DFT results

wurtzite AlN with Hf on 18.8% of the cation sites and compensating vacancies on 6.25% of the cation sites, stress-free, one quasi-random Al36Hf9N48 cell / r2SCAN+rVV10 / ECN of Al 4.0 / average bond length of Al 1.896 Å / ECN of Hf 4.1 / average bond length of Hf 2.058 Å / ECN of N 3.6 / average bond length of N 1.917 Å
amorphous InGaZnO4, O atom (neighbours Ga at 1.93 Å (which has 5 O), Zn at 2.15 Å (4 O), In at 2.23 Å (6 O), In at 2.23 Å (4 O); 2.47 Å from the defect) at an O vacancy (charge +2; the missing O was bonded to 1 In, 1 Ga and 1 Zn; nearest metals Ga at 2.1 Å, Zn at 2.1 Å, In at 2.5 Å, Ga at 3.0 Å and Zn at 3.4 Å), 1 eV broadening, energy scale calibrated to ZnO's measured peak / LAK with a full core hole on r2SCAN geometries (remark: not checked against measurements; a learned potential made the glass) / oxygen K-edge photoabsorption cross section at peak 1 of 4 1.07 Mb / σ_peak (O K-edge, 2nd of 4 peaks) 0.99 Mb / O K-edge NEXAFS cross section at the 3rd of 4 maxima 0.54 Mb / O K-edge XAS intensity at the top of peak 4 of 4 (as a cross section) 0.47 Mb
pristine RuAl (110) facet, surface Ru atom (bonded to 6 Al and 4 Ru, and to C of the adsorbate; 0.1 Å above the adsorbate-free surface's top heavy atom; one of 2 alike) beside intact adsorbed CF, coverage 1.00 × 10¹⁴ cm⁻² / PBEsol ΔSCF on r2SCAN+rVV10 geometries (remark: its lab check passed, but had no case like this; at best metastable, as a reacted form is lower) / Ru 3d5/2 binding energy shift relative to the substrate peak 0.41 eV
reaction Rh(acac)(CO)2(g) + 1/2 H2(g) → Rh(s) + CH3CCH(g) + CH2CO(g) + 2 CO(g) + H2O(g), acac: acetylacetonate / RPBE//rev-vdW-DF2 (remark: this method missed its lab check, putting depositions too far uphill) / reaction energy (electronic) 3.95 eV / Gibbs free energy change at 200 °C for gaseous reactants and products each at 1 bar 1.02 eV / Gibbs free energy change at 300 °C for gaseous reactants and products each at 1 bar 0.46 eV / Gibbs free energy change at 400 °C for gaseous reactants and products each at 1 bar -0.09 eV
clean (111) facet of Cu, reaction Ta(NMe2)5 → C10H29N5Ta* + H* (by C-H scission; Ta(NMe2)5 = pentakis(dimethylamido)tantalum) at a full inhibitor layer of butanethiol (bound by BuSH → C4H9S* + ½ H2; 6.1 per nm²), less one molecule per cell,, at a gas pressure of 10 Pa, in a 1.48 nm² simulation cell / transition-state theory on r2SCAN+rVV10 (remark: not checked against measurements; a surface atom is drawn up, over an unknown barrier; from a constrained structure, not a true saddle; with estimated vibrations) / log10 of the prefactor of the reaction from the adsorbed state in s⁻¹ at 250 °C 14.1 / log10[k(250 °C)/s⁻¹] for the adsorbed precursor state reacting -20.1
an interstitial N2 molecule in amorphous Ga2O3, at a site beside a void where it rests at charge 0 as an N2 molecule, with N bonded to no metal, and N bonded to no metal, Fermi level at the conduction band minimum, against N2 gas / HISS (remark: a learned potential made the glass; not checked against measurements; without dispersion; one site in one model) / defect formation energy, q = 0 1.38 eV
pair of neutral B and Ga atoms in vacuum, lowest state found, referenced to the free atoms / scalar-relativistic PBE0 (remark: not checked against measurements) / energy relative to the separated atoms at R = 0.1 Å 10847.3 eV / energy relative to the separated atoms at R = 0.125 Å 7527.7 eV / energy relative to the separated atoms at R = 0.15 Å 5448.5 eV / energy relative to the separated atoms at R = 0.2 Å 3090.8 eV / energy relative to the separated atoms at R = 0.25 Å 1906.8 eV / energy relative to the separated atoms at R = 0.3 Å 1263.4 eV
uncovered (0001) face of ruthenium, O atom (in CO; bonded to C) of reacted RuCpEt(CO)2 (split into C8H10ORu (on Ru) and CO (on Ru)), coverage 0.99 × 10¹⁴ cm⁻² / r2SCAN ΔSCF on r2SCAN+rVV10 geometries (remark: not checked against measurements; other products may be lower) / core-level O 1s binding-energy shift (relative to O bonded to C in gaseous RuCpEt(CO)2, after adding the adsorbate-free surface's work function) -3.53 eV / initial-state part of the O 1s shift (relative to O bonded to C in gaseous RuCpEt(CO)2, after adding the adsorbate-free surface's work function) -0.30 eV / final-state (screening) part of the O 1s shift (relative to O bonded to C in gaseous RuCpEt(CO)2, after adding the adsorbate-free surface's work function) -3.23 eV
monoclinic hafnia in P21/c, No. 14, Cr substituting for Hf, charge 0, spin 1, about C1 symmetry, nucleus: Cr with 6 O at 1.80 to 2.28 Å, part of the defect and with the most spin / hybrid DFT (HSE06) / atomic spin population (Voronoi partitioning) 2.072 electrons / s-projected spin magnetization within the atom's PAW sphere 0.019 electrons / p-orbital spin population in the atom's PAW sphere 0.018 electrons / d-orbital spin population in the atom's PAW sphere 2.043 electrons
quartz (silicon dioxide) in P3221, No. 154, Mg–vacancy complex (Mg_Si–V_O), charge 0, atom: O with 3 Si at 1.77 to 1.82 Å, 1.8 Å from the defect / r2SCAN ΔSCF (remark: such values missed their lab check) / core-hole screening component of the oxygen 1s XPS chemical shift vs. the defect-free crystal -0.41 eV
amorphous SiOₓ (x = 1.5) containing one interstitial Na atom, +1 charge state, average over supercells / DD-PBE0 on r2SCAN geometries (remark: not checked against measurements; the glass is a bond-switching model) / activation barrier for moving 10 Å from the ground-state site 0.41 eV
a-In-Zn-O (cation ratio In:Zn = 1:1), O atom (bonded to 2 In and 1 Zn at 2.01 to 2.24 Å), quenched sample no. 1, free of defects / r2SCAN with semicore states (remark: such values missed their lab check; a learned potential made the glass) / ¹⁷O C_Q 1.55 MHz
organosilicate glass (SiCOH) with two methyl groups to three Si (modelled as Si27C18O45H54), reaction Si-O + CH3OH → Si-OCH3 + H-O of one molecule with one Si-O bond, at one 1.63 Å bond picked for a low transition state, with the attacked Si bonded to 4 O, and the leaving O to 2 Si at an angle of 134° to the bond / PBE0-D3(BJ) on r2SCAN+rVV10 geometries (remark: the glass is a bond-switching model) / theoretical Eg(Γ) before the molecule arrives 7.97 eV / theoretical Γ-point band gap of the supercell in the pre-reaction complex 6.79 eV / theoretical gamma-point energy gap of the simulation cell at the TS geometry 7.60 eV / theoretical Γ-point electronic gap of the cell in the reaction's final state 7.84 eV
gallium(III) nitride (GaN), Co substituting for Ga / DD-RSH-CAM (remark: this method missed its lab check on levels) / no-phonon line energy for electron trapping by the defect in charge state 0 1.89 eV / relaxation energy for electron capture in charge state 0 0.59 eV / mean phonon energy ħω for electron capture at q = 0 81 meV / lower bound on the HR factor for electron capture at charge 0 7.3 / classical NMP barrier (e⁻ capture, initial charge state 0) 0.72 eV / emission peak energy for radiative electron capture in charge state 0 1.30 eV
indium(III) antimonide (InSb), Hf substituting for In / r2SCAN+rVV10 / QTAIM charge of the Hf atom with the defect in the +1 charge state 1.62 e
otherwise clean Si(001)-2×1, band of the Si-Cl stretch of Cl bonded to Si (mixed with the motion of the slab's own bonds; one mode per cell) at the reacting site before the step Cl* + H* → HCl(g) (at the two atoms of one dimer (Si-Cl and Ge-H)), 2.4 nm² cell / rev-vdW-DF2 (remark: not checked against measurements) / surface-normal component of the infrared intensity per cell 22 km/mol